DFT results

unterminated a-Al2O3 slab, etch step PF3(g) → F (on 1 Al) + PF2 (on 1 O) (PF3 breaking its P-F bond), computational cell spanning 1.11 nm² in the surface plane by r2SCAN+rVV10 (remark: one patch of a glass that a learned potential made) => scissile F–P bond length in the transition structure 2.06 angstrom